Relaxed structures from a DFT study of NH2 adsorbed on hydroxylated α-Al2O3(0001), with 5.1 terminal OH and 5.1 bridging OH per nm²

They can include metastable forms and reference structures, such as a clean host or a free molecule. Learned potentials proposed many of the starting structures, and made any amorphous part.

A slab (Al56H30NO98, net moment 1 μB), relaxed in r2SCAN+rVV10 with the first 56 atoms held:
185
Lattice="12.5758 0 0 -6.2879 10.891 0 0 0 29" pbc="T T F"
H 12.078 0.426 5.001
H 7.579 1.984 5.002
H 3.086 3.545 5.004
H -1.402 5.098 5.001
H 6.686 6.653 5.001
H 2.189 8.203 5
H -2.3 9.76 5
O 7.993 1.371 5.608
O 3.509 2.935 5.607
O -0.982 4.489 5.608
O 7.103 6.043 5.608
O 2.608 7.595 5.608
O -1.886 9.149 5.608
O 6.199 10.703 5.608
H 1.772 1.181 7.071
H 9.855 2.739 7.071
H 5.361 4.297 7.069
H 0.868 5.855 7.068
H -3.622 7.409 7.069
H 4.464 8.963 7.069
H -0.028 10.52 7.068
Al 7.934 1.521 7.303
Al 3.443 3.078 7.303
Al -1.048 4.633 7.303
Al 7.036 6.189 7.303
Al 2.545 7.744 7.303
Al -1.947 9.3 7.302
Al 6.138 10.855 7.303
O 1.209 1.086 7.858
O 9.293 2.642 7.858
O 4.803 4.198 7.859
O 0.311 5.755 7.858
O -4.18 7.31 7.858
O 3.904 8.866 7.857
O -0.588 10.422 7.856
O 10.981 0.625 8.012
O 3.784 1.529 8.037
O 6.489 2.181 8.012
O -0.707 3.085 8.038
O 1.997 3.737 8.011
O 7.378 4.64 8.038
O -2.493 5.293 8.012
O 2.887 6.196 8.038
O 5.591 6.848 8.012
O -1.605 7.752 8.038
O 1.1 8.405 8.012
O 6.479 9.307 8.038
O -3.392 9.96 8.012
O 1.988 10.864 8.038
Al 5.336 1.127 8.858
Al 0.845 2.683 8.858
Al 8.929 4.239 8.858
Al 4.438 5.795 8.858
Al -0.054 7.351 8.858
Al -4.545 8.906 8.858
Al 3.539 10.462 8.858
Al 2.734 0.519 9.205
Al 10.816 2.077 9.202
Al 6.325 3.632 9.203
Al 1.833 5.189 9.2
Al -2.658 6.745 9.203
Al 5.427 8.3 9.202
Al 0.934 9.856 9.203
O 4.307 0.077 10.104
O 6.746 0.547 10.132
O 9.606 0.964 10.143
O -0.187 1.635 10.098
O 2.255 2.103 10.128
O 5.117 2.519 10.141
O 7.896 3.191 10.101
O 10.337 3.659 10.126
O 0.624 4.074 10.136
O 3.407 4.746 10.097
O 5.848 5.216 10.13
O 8.706 5.632 10.14
O -1.087 6.305 10.095
O 1.356 6.773 10.123
O 4.218 7.186 10.136
O 6.999 7.86 10.1
O -3.136 8.329 10.13
O -0.274 8.746 10.14
O 2.506 9.417 10.096
O 4.949 9.886 10.126
O -4.765 10.3 10.14
Al -0.915 4.674 10.949
Al 2.678 7.786 10.944
Al 12.56 0.004 10.952
Al 8.068 1.56 10.958
Al 3.579 3.115 10.951
Al 7.172 6.23 10.957
Al -1.81 9.336 10.963
Al 5.409 1.023 11.469
Al 0.912 2.589 11.459
Al 8.996 4.145 11.461
Al 4.508 5.698 11.458
Al 0.014 7.257 11.464
Al -4.472 8.809 11.464
Al 3.604 10.369 11.46
O 8.359 0.073 12.288
O 11.218 0.491 12.291
O 1.086 0.959 12.321
O 3.868 1.626 12.279
O 6.728 2.044 12.294
O 9.17 2.515 12.323
O -0.625 3.185 12.275
O 2.237 3.599 12.286
O 4.681 4.071 12.321
O 7.457 4.74 12.284
O -2.259 5.155 12.279
O 0.193 5.618 12.297
O 2.968 6.293 12.27
O 5.83 6.711 12.288
O 8.276 7.18 12.324
O -1.524 7.86 12.274
O 1.333 8.264 12.289
O 3.789 8.73 12.294
O 6.564 9.411 12.275
O -3.152 9.827 12.292
O -0.701 10.289 12.344
Al 2.658 0.515 13.218
Al 10.742 2.081 13.215
Al 6.25 3.63 13.224
Al 1.753 5.187 13.21
Al -2.717 6.739 13.233
Al 5.351 8.299 13.206
Al 0.872 9.838 13.27
Al 3.643 3.022 13.547
Al -0.846 4.597 13.543
Al 2.743 7.691 13.527
Al 8.136 1.469 13.555
Al 7.241 6.137 13.556
Al -1.738 9.239 13.566
Al -6.236 10.807 13.551
O 6.989 0.426 14.43
O 9.69 1.071 14.396
O 2.491 1.973 14.409
O 5.191 2.623 14.383
O -1.991 3.537 14.41
O 0.7 4.181 14.376
O 6.081 5.093 14.424
O 8.786 5.733 14.392
O 1.599 6.63 14.405
O 4.292 7.296 14.372
O -2.907 8.202 14.413
O -0.214 8.832 14.434
O 5.19 9.754 14.405
O -4.689 10.404 14.387
O 3.276 4.613 14.549
O -1.201 6.209 14.476
O 2.382 9.285 14.492
O -0.312 1.512 14.564
O 7.77 3.071 14.555
O 6.866 7.736 14.553
O -2.113 10.848 14.567
Al 5.534 1.078 15.117
Al 1.043 2.637 15.108
Al 9.136 4.188 15.119
Al 4.618 5.746 15.1
Al -4.354 8.853 15.114
Al 3.717 10.386 15.083
Al 0.211 7.319 15.222
H 11.678 1.422 15.332
H 2.718 4.513 15.338
H -1.692 6.101 15.308
H 6.299 7.646 15.335
H 7.224 2.968 15.352
H 1.949 8.989 15.364
H -2.677 10.751 15.352
N 1.488 8.191 16.68
O 5.448 1.221 16.817
O 0.995 2.826 16.807
O 9.032 4.266 16.821
O 4.429 5.919 16.795
O -0.386 6.83 16.832
O -4.445 8.971 16.815
O 3.614 10.388 16.798
H 2.22 7.58 17.047
H -0.027 6.037 17.245
H 4.245 9.898 17.326
H 5.956 0.69 17.427
H 1.424 2.216 17.406
H 9.467 3.642 17.4
H 4.81 5.312 17.429
H -4.032 8.331 17.394
H 1.126 8.749 17.447

A slab (Al56H30NO98, net moment 1 μB), relaxed in r2SCAN+rVV10 with the first 56 atoms held:
185
Lattice="12.5758 0 0 -6.2879 10.891 0 0 0 29" pbc="T T F"
H 12.078 0.426 5.001
H 7.579 1.984 5.002
H 3.086 3.545 5.004
H -1.402 5.098 5.001
H 6.686 6.653 5.001
H 2.189 8.203 5
H -2.3 9.76 5
O 7.993 1.371 5.608
O 3.509 2.935 5.607
O -0.982 4.489 5.608
O 7.103 6.043 5.608
O 2.608 7.595 5.608
O -1.886 9.149 5.608
O 6.199 10.703 5.608
H 1.772 1.181 7.071
H 9.855 2.739 7.071
H 5.361 4.297 7.069
H 0.868 5.855 7.068
H -3.622 7.409 7.069
H 4.464 8.963 7.069
H -0.028 10.52 7.068
Al 7.934 1.521 7.303
Al 3.443 3.078 7.303
Al -1.048 4.633 7.303
Al 7.036 6.189 7.303
Al 2.545 7.744 7.303
Al -1.947 9.3 7.302
Al 6.138 10.855 7.303
O 1.209 1.086 7.858
O 9.293 2.642 7.858
O 4.803 4.198 7.859
O 0.311 5.755 7.858
O -4.18 7.31 7.858
O 3.904 8.866 7.857
O -0.588 10.422 7.856
O 10.981 0.625 8.012
O 3.784 1.529 8.037
O 6.489 2.181 8.012
O -0.707 3.085 8.038
O 1.997 3.737 8.011
O 7.378 4.64 8.038
O -2.493 5.293 8.012
O 2.887 6.196 8.038
O 5.591 6.848 8.012
O -1.605 7.752 8.038
O 1.1 8.405 8.012
O 6.479 9.307 8.038
O -3.392 9.96 8.012
O 1.988 10.864 8.038
Al 5.336 1.127 8.858
Al 0.845 2.683 8.858
Al 8.929 4.239 8.858
Al 4.438 5.795 8.858
Al -0.054 7.351 8.858
Al -4.545 8.906 8.858
Al 3.539 10.462 8.858
Al 2.734 0.519 9.205
Al 10.816 2.077 9.202
Al 6.325 3.632 9.203
Al 1.833 5.189 9.2
Al -2.658 6.745 9.203
Al 5.427 8.3 9.202
Al 0.934 9.856 9.203
O 4.307 0.077 10.104
O 6.746 0.547 10.132
O 9.606 0.964 10.143
O -0.187 1.635 10.098
O 2.255 2.103 10.128
O 5.117 2.519 10.141
O 7.896 3.191 10.101
O 10.337 3.659 10.126
O 0.624 4.074 10.136
O 3.407 4.746 10.097
O 5.848 5.216 10.13
O 8.706 5.632 10.14
O -1.087 6.305 10.095
O 1.356 6.773 10.123
O 4.218 7.186 10.136
O 6.999 7.86 10.1
O -3.136 8.328 10.13
O -0.274 8.745 10.14
O 2.506 9.417 10.096
O 4.949 9.886 10.126
O -4.765 10.3 10.14
Al -0.915 4.674 10.949
Al 2.678 7.786 10.944
Al 12.56 0.004 10.952
Al 8.068 1.56 10.958
Al 3.579 3.114 10.951
Al 7.172 6.23 10.957
Al -1.81 9.336 10.963
Al 5.409 1.022 11.469
Al 0.912 2.589 11.459
Al 8.996 4.145 11.461
Al 4.508 5.698 11.458
Al 0.014 7.257 11.464
Al -4.471 8.809 11.464
Al 3.604 10.369 11.46
O 8.359 0.073 12.288
O 11.218 0.491 12.291
O 1.086 0.959 12.321
O 3.868 1.626 12.278
O 6.728 2.044 12.294
O 9.17 2.515 12.323
O -0.625 3.185 12.275
O 2.237 3.598 12.286
O 4.681 4.07 12.321
O 7.457 4.74 12.284
O -2.259 5.155 12.28
O 0.193 5.618 12.297
O 2.968 6.293 12.27
O 5.83 6.711 12.288
O 8.276 7.179 12.325
O -1.523 7.86 12.274
O 1.334 8.264 12.289
O 3.79 8.73 12.294
O 6.564 9.411 12.275
O -3.152 9.826 12.292
O -0.701 10.289 12.345
Al 2.658 0.515 13.218
Al 10.742 2.081 13.215
Al 6.25 3.63 13.224
Al 1.753 5.187 13.209
Al -2.717 6.739 13.233
Al 5.351 8.299 13.206
Al 0.873 9.838 13.27
Al 3.643 3.022 13.547
Al -0.846 4.597 13.543
Al 2.743 7.691 13.527
Al 8.136 1.469 13.555
Al 7.241 6.137 13.557
Al -1.738 9.239 13.566
Al -6.236 10.807 13.551
O 6.989 0.426 14.43
O 9.69 1.071 14.396
O 2.491 1.973 14.409
O 5.191 2.623 14.384
O -1.991 3.537 14.41
O 0.7 4.181 14.376
O 6.08 5.093 14.424
O 8.786 5.733 14.392
O 1.599 6.63 14.405
O 4.292 7.296 14.372
O -2.907 8.202 14.413
O -0.213 8.832 14.435
O 5.19 9.754 14.405
O -4.689 10.404 14.387
O 3.276 4.613 14.549
O -1.201 6.209 14.476
O 2.383 9.285 14.491
O -0.312 1.512 14.564
O 7.769 3.071 14.554
O 6.866 7.736 14.553
O -2.113 10.847 14.567
Al 5.533 1.077 15.117
Al 1.043 2.637 15.108
Al 9.136 4.188 15.119
Al 4.617 5.746 15.1
Al -4.353 8.853 15.114
Al 3.717 10.386 15.083
Al 0.211 7.319 15.223
H 11.678 1.422 15.332
H 2.718 4.513 15.337
H -1.692 6.101 15.308
H 6.299 7.646 15.335
H 7.225 2.969 15.352
H 1.951 8.988 15.364
H -2.677 10.751 15.352
N 1.495 8.186 16.68
O 5.445 1.218 16.817
O 0.993 2.823 16.807
O 9.03 4.263 16.821
O 4.423 5.918 16.795
O -0.385 6.832 16.834
O -4.446 8.971 16.815
O 3.615 10.388 16.798
H 2.229 7.572 17.04
H -0.029 6.038 17.247
H 4.248 9.899 17.326
H 5.948 0.683 17.427
H 1.422 2.212 17.405
H 9.463 3.637 17.399
H 4.8 5.311 17.43
H -4.032 8.332 17.394
H 1.14 8.743 17.45

A slab (Al56H30NO98, net moment 1 μB), relaxed in r2SCAN+rVV10 with the first 56 atoms held:
185
Lattice="12.5758 0 0 -6.2879 10.891 0 0 0 29" pbc="T T F"
H 12.078 0.426 5.001
H 7.579 1.984 5.002
H 3.086 3.545 5.004
H -1.402 5.098 5.001
H 6.686 6.653 5.001
H 2.189 8.203 5
H -2.3 9.76 5
O 7.993 1.371 5.608
O 3.509 2.935 5.607
O -0.982 4.489 5.608
O 7.103 6.043 5.608
O 2.608 7.595 5.608
O -1.886 9.149 5.608
O 6.199 10.703 5.608
H 1.772 1.181 7.071
H 9.855 2.739 7.071
H 5.361 4.297 7.069
H 0.868 5.855 7.068
H -3.622 7.409 7.069
H 4.464 8.963 7.069
H -0.028 10.52 7.068
Al 7.934 1.521 7.303
Al 3.443 3.078 7.303
Al -1.048 4.633 7.303
Al 7.036 6.189 7.303
Al 2.545 7.744 7.303
Al -1.947 9.3 7.302
Al 6.138 10.855 7.303
O 1.209 1.086 7.858
O 9.293 2.642 7.858
O 4.803 4.198 7.859
O 0.311 5.755 7.858
O -4.18 7.31 7.858
O 3.904 8.866 7.857
O -0.588 10.422 7.856
O 10.981 0.625 8.012
O 3.784 1.529 8.037
O 6.489 2.181 8.012
O -0.707 3.085 8.038
O 1.997 3.737 8.011
O 7.378 4.64 8.038
O -2.493 5.293 8.012
O 2.887 6.196 8.038
O 5.591 6.848 8.012
O -1.605 7.752 8.038
O 1.1 8.405 8.012
O 6.479 9.307 8.038
O -3.392 9.96 8.012
O 1.988 10.864 8.038
Al 5.336 1.127 8.858
Al 0.845 2.683 8.858
Al 8.929 4.239 8.858
Al 4.438 5.795 8.858
Al -0.054 7.351 8.858
Al -4.545 8.906 8.858
Al 3.539 10.462 8.858
Al 2.733 0.519 9.204
Al 10.816 2.078 9.2
Al 6.325 3.634 9.202
Al 1.831 5.189 9.2
Al -2.657 6.744 9.204
Al 5.428 8.299 9.204
Al 0.934 9.856 9.202
O 4.304 0.079 10.105
O 6.746 0.55 10.133
O 9.606 0.962 10.143
O -0.187 1.632 10.095
O 2.256 2.102 10.129
O 5.116 2.52 10.143
O 7.894 3.191 10.1
O 10.336 3.655 10.119
O 0.624 4.07 10.13
O 3.406 4.749 10.098
O 5.848 5.218 10.131
O 8.704 5.633 10.134
O -1.088 6.306 10.095
O 1.357 6.778 10.119
O 4.217 7.189 10.142
O 7 7.859 10.105
O -3.138 8.329 10.131
O -0.275 8.748 10.14
O 2.506 9.416 10.1
O 4.949 9.882 10.13
O -4.763 10.298 10.143
Al 12.563 0.004 10.947
Al 8.07 1.562 10.959
Al 3.576 3.118 10.952
Al -0.915 4.669 10.958
Al 7.178 6.229 10.958
Al 2.673 7.784 10.951
Al -1.812 9.334 10.961
Al 5.407 1.033 11.464
Al 0.91 2.594 11.457
Al 8.998 4.144 11.455
Al 4.508 5.703 11.458
Al 0.003 7.251 11.458
Al -4.469 8.797 11.474
Al 3.603 10.368 11.46
O 8.356 0.073 12.286
O 11.219 0.488 12.288
O 1.084 0.962 12.318
O 3.87 1.632 12.282
O 6.728 2.049 12.301
O 9.167 2.509 12.318
O -0.621 3.186 12.271
O 2.243 3.598 12.286
O 4.68 4.073 12.321
O 7.46 4.742 12.276
O -2.27 5.138 12.264
O 0.212 5.607 12.259
O 2.969 6.298 12.275
O 5.831 6.718 12.29
O -1.53 7.875 12.274
O 1.329 8.265 12.292
O 3.774 8.739 12.321
O 6.562 9.407 12.285
O -3.16 9.827 12.308
O -0.709 10.3 12.334
O 8.293 7.181 12.35
Al 2.654 0.528 13.212
Al 10.747 2.086 13.202
Al 6.253 3.638 13.214
Al 1.747 5.184 13.192
Al 5.342 8.298 13.214
Al 0.857 9.848 13.227
Al -2.667 6.697 13.304
Al 7.244 6.141 13.547
Al 6.324 10.814 13.542
Al 8.144 1.475 13.563
Al 3.649 3.031 13.553
Al -0.858 4.627 13.565
Al 2.731 7.684 13.552
Al -1.747 9.248 13.558
O 6.993 0.419 14.423
O 9.696 1.06 14.387
O 2.498 1.978 14.413
O 5.204 2.629 14.39
O -1.985 3.505 14.395
O 0.71 4.181 14.37
O 6.08 5.089 14.401
O 8.749 5.744 14.423
O -1.254 6.164 14.402
O 1.581 6.633 14.41
O 4.286 7.293 14.383
O -0.203 8.834 14.415
O 5.185 9.754 14.416
O -4.703 10.427 14.389
O -2.902 8.224 14.473
O -0.31 1.511 14.559
O 7.808 3.081 14.59
O 3.283 4.622 14.566
O 6.855 7.736 14.57
O 2.368 9.279 14.552
O -2.111 10.853 14.558
Al 0.022 7.181 14.998
Al 5.539 1.077 15.111
Al 1.042 2.638 15.099
Al 9.193 4.22 15.113
Al 4.635 5.744 15.107
Al -4.388 8.878 15.094
Al 3.724 10.397 15.109
H 11.674 1.431 15.323
H 2.684 4.541 15.326
H 6.292 7.607 15.349
H 1.778 9.159 15.313
H -2.665 10.75 15.347
H 7.216 2.999 15.353
H -2.473 7.313 16.087
O 5.447 1.175 16.818
O 0.985 2.774 16.806
O 9.226 4.329 16.845
O 4.617 5.921 16.809
O -0.033 7.245 16.776
O -4.314 8.894 16.817
O 3.65 10.514 16.816
N -2.316 6.921 17.02
H -2.544 5.92 17.147
H 0.262 6.455 17.241
H -4.903 9.433 17.344
H 5.954 0.595 17.384
H 1.542 2.249 17.378
H 9.568 3.59 17.351
H 5.028 5.284 17.391
H 3.939 9.807 17.391
H -2.403 7.573 17.784

A slab (Al56H30NO98, net moment 1 μB), relaxed in r2SCAN+rVV10 with the first 56 atoms held:
185
Lattice="12.5758 0 0 -6.2879 10.891 0 0 0 29" pbc="T T F"
H 12.078 0.426 5.001
H 7.579 1.984 5.002
H 3.086 3.545 5.004
H -1.402 5.098 5.001
H 6.686 6.653 5.001
H 2.189 8.203 5
H -2.3 9.76 5
O 7.993 1.371 5.608
O 3.509 2.935 5.607
O -0.982 4.489 5.608
O 7.103 6.043 5.608
O 2.608 7.595 5.608
O -1.886 9.149 5.608
O 6.199 10.703 5.608
H 1.772 1.181 7.071
H 9.855 2.739 7.071
H 5.361 4.297 7.069
H 0.868 5.855 7.068
H -3.622 7.409 7.069
H 4.464 8.963 7.069
H -0.028 10.52 7.068
Al 7.934 1.521 7.303
Al 3.443 3.078 7.303
Al -1.048 4.633 7.303
Al 7.036 6.189 7.303
Al 2.545 7.744 7.303
Al -1.947 9.3 7.302
Al 6.138 10.855 7.303
O 1.209 1.086 7.858
O 9.293 2.642 7.858
O 4.803 4.198 7.859
O 0.311 5.755 7.858
O -4.18 7.31 7.858
O 3.904 8.866 7.857
O -0.588 10.422 7.856
O 10.981 0.625 8.012
O 3.784 1.529 8.037
O 6.489 2.181 8.012
O -0.707 3.085 8.038
O 1.997 3.737 8.011
O 7.378 4.64 8.038
O -2.493 5.293 8.012
O 2.887 6.196 8.038
O 5.591 6.848 8.012
O -1.605 7.752 8.038
O 1.1 8.405 8.012
O 6.479 9.307 8.038
O -3.392 9.96 8.012
O 1.988 10.864 8.038
Al 5.336 1.127 8.858
Al 0.845 2.683 8.858
Al 8.929 4.239 8.858
Al 4.438 5.795 8.858
Al -0.054 7.351 8.858
Al -4.545 8.906 8.858
Al 3.539 10.462 8.858
Al 2.734 0.519 9.204
Al 10.815 2.076 9.202
Al 6.325 3.63 9.204
Al 1.834 5.19 9.201
Al -2.657 6.746 9.202
Al 5.424 8.301 9.2
Al 0.935 9.856 9.205
O 4.306 0.078 10.104
O 6.745 0.548 10.131
O 9.607 0.967 10.14
O -0.188 1.637 10.099
O 2.255 2.103 10.129
O 5.117 2.52 10.141
O 7.898 3.191 10.103
O 10.338 3.661 10.13
O 0.624 4.075 10.141
O 3.406 4.744 10.098
O 5.848 5.214 10.13
O 8.707 5.632 10.142
O -1.088 6.304 10.098
O 1.355 6.769 10.124
O 4.216 7.182 10.133
O 6.998 7.859 10.098
O -3.135 8.33 10.13
O -0.276 8.744 10.138
O 2.505 9.417 10.095
O 4.949 9.888 10.12
O -4.765 10.301 10.139
Al 12.556 0.004 10.948
Al 8.068 1.554 10.961
Al 3.581 3.112 10.95
Al -0.915 4.676 10.952
Al 7.168 6.229 10.95
Al 2.678 7.785 10.956
Al -1.804 9.341 10.963
Al 5.416 1.012 11.478
Al 0.912 2.589 11.459
Al 8.996 4.144 11.461
Al 4.5 5.701 11.456
Al 0.016 7.263 11.46
Al -4.473 8.813 11.456
Al 3.597 10.366 11.459
O 8.36 0.088 12.283
O 11.214 0.49 12.289
O 1.083 0.96 12.32
O 3.869 1.628 12.28
O 6.726 2.05 12.296
O 9.171 2.52 12.33
O -0.626 3.185 12.279
O 2.237 3.601 12.29
O 4.679 4.074 12.327
O 7.458 4.74 12.284
O -2.258 5.157 12.292
O 0.184 5.625 12.316
O 2.971 6.298 12.279
O 5.829 6.707 12.288
O 8.271 7.182 12.318
O -1.527 7.853 12.278
O 1.327 8.257 12.282
O 3.801 8.722 12.267
O 6.564 9.411 12.269
O -3.155 9.827 12.29
O -0.693 10.286 12.35
Al 2.654 0.516 13.214
Al 10.738 2.072 13.216
Al 6.249 3.626 13.217
Al 1.758 5.197 13.203
Al -2.731 6.747 13.215
Al 5.344 8.3 13.191
Al 0.921 9.821 13.346
Al 3.64 3.021 13.547
Al 7.239 6.137 13.547
Al 6.331 10.802 13.546
Al 8.134 1.468 13.557
Al -0.845 4.584 13.55
Al 2.726 7.742 13.553
Al -1.74 9.254 13.553
O 6.981 0.448 14.443
O 9.686 1.064 14.411
O 2.487 1.973 14.409
O 5.188 2.632 14.391
O -1.993 3.529 14.415
O 0.706 4.178 14.383
O 6.089 5.088 14.427
O 8.789 5.739 14.386
O 1.604 6.627 14.411
O 4.292 7.299 14.376
O -2.908 8.202 14.408
O -0.239 8.843 14.43
O 5.182 9.749 14.396
O -4.695 10.405 14.387
O 6.865 7.733 14.54
O 2.353 9.261 14.468
O -0.321 1.507 14.554
O 7.772 3.074 14.563
O 3.279 4.611 14.568
O -1.206 6.183 14.556
O -2.126 10.853 14.558
Al 3.638 10.318 15.005
Al 5.519 1.08 15.119
Al 1.035 2.625 15.107
Al 9.133 4.189 15.11
Al 4.623 5.744 15.067
Al 0.167 7.307 15.115
Al -4.359 8.85 15.102
H 11.648 1.404 15.303
H 7.212 2.966 15.348
H 2.681 4.527 15.328
H -1.778 6.094 15.335
H 6.293 7.649 15.318
H -2.692 10.763 15.341
H 2.396 8.441 16.178
O 5.399 1.215 16.821
O 0.989 2.768 16.813
O 9.079 4.329 16.814
O 4.496 5.982 16.783
O 0.105 7.28 16.845
O -4.495 8.951 16.806
O 3.738 10.275 16.782
H 3.455 7.38 17.133
N 2.758 8.145 17.086
H 4.599 10.037 17.141
H 0.249 6.447 17.299
H 5.796 0.576 17.411
H 1.462 2.157 17.376
H 9.523 3.711 17.392
H 4.86 5.365 17.418
H -4.064 8.323 17.386
H 2.244 8.448 17.897

A slab (Al56H30NO98, net moment 1 μB), relaxed in r2SCAN+rVV10 with the first 56 atoms held:
185
Lattice="12.5758 0 0 -6.2879 10.891 0 0 0 29" pbc="T T F"
H 12.078 0.426 5.001
H 7.579 1.984 5.002
H 3.086 3.545 5.004
H -1.402 5.098 5.001
H 6.686 6.653 5.001
H 2.189 8.203 5
H -2.3 9.76 5
O 7.993 1.371 5.608
O 3.509 2.935 5.607
O -0.982 4.489 5.608
O 7.103 6.043 5.608
O 2.608 7.595 5.608
O -1.886 9.149 5.608
O 6.199 10.703 5.608
H 1.772 1.181 7.071
H 9.855 2.739 7.071
H 5.361 4.297 7.069
H 0.868 5.855 7.068
H -3.622 7.409 7.069
H 4.464 8.963 7.069
H -0.028 10.52 7.068
Al 7.934 1.521 7.303
Al 3.443 3.078 7.303
Al -1.048 4.633 7.303
Al 7.036 6.189 7.303
Al 2.545 7.744 7.303
Al -1.947 9.3 7.302
Al 6.138 10.855 7.303
O 1.209 1.086 7.858
O 9.293 2.642 7.858
O 4.803 4.198 7.859
O 0.311 5.755 7.858
O -4.18 7.31 7.858
O 3.904 8.866 7.857
O -0.588 10.422 7.856
O 10.981 0.625 8.012
O 3.784 1.529 8.037
O 6.489 2.181 8.012
O -0.707 3.085 8.038
O 1.997 3.737 8.011
O 7.378 4.64 8.038
O -2.493 5.293 8.012
O 2.887 6.196 8.038
O 5.591 6.848 8.012
O -1.605 7.752 8.038
O 1.1 8.405 8.012
O 6.479 9.307 8.038
O -3.392 9.96 8.012
O 1.988 10.864 8.038
Al 5.336 1.127 8.858
Al 0.845 2.683 8.858
Al 8.929 4.239 8.858
Al 4.438 5.795 8.858
Al -0.054 7.351 8.858
Al -4.545 8.906 8.858
Al 3.539 10.462 8.858
Al 2.731 0.52 9.201
Al 10.817 2.075 9.204
Al 6.325 3.635 9.201
Al 1.834 5.19 9.201
Al -2.661 6.745 9.201
Al 5.428 8.299 9.206
Al 0.937 9.855 9.203
O 4.303 0.082 10.098
O 6.746 0.547 10.131
O 9.608 0.963 10.142
O -0.187 1.635 10.103
O 2.255 2.107 10.131
O 5.115 2.518 10.143
O 7.897 3.188 10.098
O 10.339 3.658 10.129
O 0.625 4.077 10.142
O 3.404 4.747 10.099
O 5.846 5.213 10.124
O 8.708 5.625 10.134
O -1.085 6.304 10.098
O 1.357 6.774 10.13
O 4.214 7.189 10.136
O 6.997 7.86 10.096
O -3.135 8.332 10.119
O -0.274 8.745 10.14
O 2.508 9.415 10.105
O 4.946 9.885 10.13
O -4.766 10.303 10.138
Al 8.073 1.559 10.949
Al -1.818 9.339 10.949
Al 3.578 3.119 10.956
Al -0.916 4.673 10.951
Al 7.169 6.226 10.966
Al 2.687 7.785 10.957
Al 6.272 10.889 10.958
Al 5.401 1.034 11.459
Al 0.914 2.589 11.46
Al 8.993 4.149 11.459
Al 4.51 5.703 11.458
Al 0.017 7.258 11.456
Al -4.489 8.808 11.459
Al 3.617 10.351 11.473
O 8.361 0.072 12.288
O 11.211 0.495 12.302
O 1.087 0.967 12.327
O 3.865 1.629 12.283
O 6.728 2.044 12.29
O 9.169 2.516 12.322
O -0.621 3.188 12.28
O 2.237 3.603 12.296
O 4.677 4.067 12.319
O 7.463 4.744 12.279
O -2.25 5.154 12.286
O 0.189 5.628 12.32
O 2.968 6.296 12.277
O 5.814 6.697 12.28
O 8.293 7.165 12.265
O -1.521 7.854 12.272
O 1.338 8.273 12.288
O 6.556 9.43 12.271
O -3.159 9.822 12.287
O -0.716 10.296 12.32
O 3.799 8.735 12.351
Al 2.652 0.513 13.221
Al 10.741 2.082 13.212
Al 6.256 3.643 13.206
Al 1.761 5.191 13.212
Al -2.744 6.742 13.191
Al 0.85 9.854 13.21
Al 5.421 8.261 13.331
Al 8.121 1.478 13.545
Al 2.749 7.695 13.543
Al -1.761 9.241 13.549
Al -6.234 10.803 13.55
Al 3.652 3.028 13.556
Al -0.843 4.586 13.551
Al 7.228 6.188 13.58
O 6.98 0.419 14.418
O 9.67 1.09 14.403
O 2.502 1.976 14.42
O 5.202 2.617 14.388
O -1.992 3.531 14.412
O 0.711 4.184 14.389
O 6.099 5.062 14.408
O 8.798 5.734 14.374
O 1.586 6.644 14.401
O 4.248 7.302 14.433
O 6.836 7.722 14.432
O -2.907 8.187 14.403
O -0.204 8.85 14.383
O -4.691 10.394 14.398
O -0.314 1.519 14.547
O 5.186 9.785 14.45
O 7.773 3.066 14.56
O 3.306 4.634 14.572
O -1.208 6.175 14.565
O 2.358 9.292 14.561
O -2.124 10.833 14.554
Al -4.457 8.751 15.01
Al 5.516 1.062 15.109
Al 1.047 2.63 15.106
Al 9.129 4.189 15.1
Al 4.685 5.768 15.098
Al 0.14 7.298 15.104
Al 3.707 10.416 15.067
H 11.711 1.415 15.337
H 7.187 2.981 15.329
H 2.723 4.552 15.343
H -1.816 6.1 15.317
H 1.786 9.173 15.336
H -2.722 10.713 15.309
O 5.447 1.184 16.816
O 0.943 2.718 16.814
O 9.073 4.3 16.81
O 4.625 5.835 16.837
O 0.116 7.476 16.808
O -4.441 8.84 16.771
O 3.771 10.363 16.803
H 5.203 7.363 17.219
H -3.806 8.284 17.227
H 6.612 8.538 17.187
H 4.885 9.138 17.228
H 4.999 5.113 17.345
N 5.566 8.349 17.261
H 9.504 0 17.375
H 5.724 0.472 17.392
H 1.442 2.125 17.375
H 9.654 3.787 17.369
H 0.506 6.821 17.386
